Q: What does DFT-r2SCAN give for a Ga atom (bonded to 4 O; to 5 O without the defect; 2.22 Å from the defect) at an O vacancy holding one H (charge +1; as H on metal; the missing O was bonded to 3 Ga; nearest metals Ga at 1.9 Å, Ga at 2.2 Å, Ga at 2.6 Å, Ga at 2.7 Å and Ga at 2.9 Å) in glassy Ga2O3 (remark: not checked against measurements; a learned potential made the glass; without the cell's charged background, about 0.2 eV higher per unit of positive charge; with the core hole its sign may differ)?
A: The Ga 1s binding energy shift in the initial-state approximation, relative to the Ga mean in the pristine film is 0.46 eV and the Ga 1s binding energy shift without final-state effects, relative to the same atom in the absence of the defect is 0.46 eV.

Q: What does DFT-r2SCAN give for a Ga atom (bonded to 4 O; 3.25 Å from the defect) at interstitial H (charge -1; as a hydroxyl; nearest metals Ga at 2.5 Å, Zn at 2.6 Å, Ga at 2.7 Å, Zn at 2.8 Å and Ga at 3.0 Å) in amorphous Ga-Zn oxide (Ga:Zn = 5:1) (remark: not checked against measurements; a learned potential made the glass; metals trap two of the electrons; without the cell's charged background, about 0.2 eV higher per unit of positive charge; with the core hole its sign may differ)?
A: The Ga 1s binding energy shift in the initial-state approximation, relative to the Ga mean in the pristine film is 0.42 eV and the Ga 1s binding energy shift without final-state effects, relative to the same atom in the absence of the defect is 0.41 eV.

Task: estimate the DFT-r2SCAN result for a Ga atom (with a share of the trapped electrons; neighbours O at 1.86, 1.88 and 1.89 Å; nearest metal Zn at 2.45 Å; 1.65 Å from the defect) at an O vacancy (charge 0; the missing O was bonded to 2 In, 1 Ga and 1 Zn; nearest metals Zn at 1.6 Å, Ga at 1.7 Å, In at 2.4 Å, In at 2.6 Å and In at 3.5 Å) in amorphous indium gallium zinc oxide with an atomic ratio of In:Ga:Zn = 2:3:1 (remark: not checked against measurements; a learned potential made the glass; with the core hole its sign may differ).
Answer: Ga 1s binding energy shift in the initial-state approximation, relative to the Ga mean in the pristine film 0.01 eV and Ga 1s binding energy shift without final-state effects, relative to the same atom in the absence of the defect -0.13 eV

Task: estimate the DFT-r2SCAN result for a Ga atom (bonded to 4 O; to 5 O without the defect; 2.16 Å from the defect) at an O vacancy holding one H (charge +1; as H on metal; the missing O was bonded to 3 Ga; nearest metals Ga at 1.8 Å, Ga at 1.9 Å, Ga at 2.2 Å, Ga at 3.6 Å and Ga at 3.8 Å) in amorphous In-Ga-O with In:Ga = 1:5 (remark: not checked against measurements; a learned potential made the glass; without the cell's charged background, about 0.2 eV higher per unit of positive charge; with the core hole its sign may differ).
Answer: Ga 1s binding energy shift in the initial-state approximation, relative to the Ga mean in the pristine film 0.34 eV and Ga 1s binding energy shift without final-state effects, relative to the same atom in the absence of the defect 0.52 eV